r²SCAN predicts that K2Pu2O7 [C2/c] has a spin contribution to the total magnetic moment with SOC of 3.72 μB per formula unit.